[DFT-HSE06] NaF₃ in R3̄m, (112̄0) surface plane, 3.7 Å film: mean distance to the closest neighbouring atom = 1.805 Å, distance between the top and bottom atomic planes of the slab = 2.074 Å, smallest interatomic separation = 1.674 Å
[r2SCAN+rVV10+SOC] NbB₃ in C2/c: D(E) averaged from about 0.4 eV below to about 0.4 eV above EF = 0.234 states/eV per atom
[MS2] Pb₃SnSe₂Te₂ in R3m, substitutional I on the Te site (next to 6 Pb), 1 in 8 (remark: doubtful: it includes the strain energy of another functional's geometry): ΔE_sub = 0.25 eV
[B3PW91] CaGe₂O₅ in Pbam, substitutional Sn on the Ge site (6-fold site), 1 in 8: calculated widest gap in the density of states around EF = 4.943 eV, calculated gap between the highest occupied and lowest unoccupied levels = 4.943 eV
[DFT-HSE06] scheelite-type ScVO₄ in I4₁/a: length of lattice vector a = 4.837 Å, lattice parameter c = 10.65 Å, crystallographic density Dx = 4.264 g/cm3, mean distance to the closest neighbouring atom = 1.792 Å, smallest interatomic separation = 1.713 Å [experiment: ScVO4 (I41/amd): density = 3600 kg/m³]
[DFT-HSE06] NbNi₈ in I4/mmm, (100) surface plane, 3.7 Å film: calculated band-gap energy = 0.00 eV
[r2SCAN+rVV10] VSe₂ in R3m, two-dimensional (2D) nanosheet, 1 layer: net magnetic moment μ = 0.33 μB/atom
[optPBE-vdW] Ti6Ru5Ir in Immm, Hf substituting for Ti (next to 2 Ir and 6 Ru), 1 in 12 (remark: doubtful: it includes the strain energy of another functional's geometry): ΔE_sub = 0.13 eV
[DFT-HSE06] MgMnSn₄ in Fmmm, substitutional Fe on the Mn site, 1 in 4 (remark: doubtful: it includes the strain energy of another functional's geometry): ΔE_sub = 0.41 eV
[DFT (LDA)] HfP2S6 in Fdd2: calculated widest gap in the density of states around EF = 2.173 eV, calculated gap between the highest occupied and lowest unoccupied levels = 2.173 eV
[HISS] Ti6V2CN3 in Cm, Zr substituting for Ti (site 1 of 6), 1 in 18: D(E) averaged from about 0.4 eV below to about 0.4 eV above EF = 0.392 states/eV per atom
[r2SCAN+SOC] Y₈CuSe₇ in I4/mmm: D(E) averaged from about 0.4 eV below to about 0.4 eV above EF = 0.427 states/eV per atom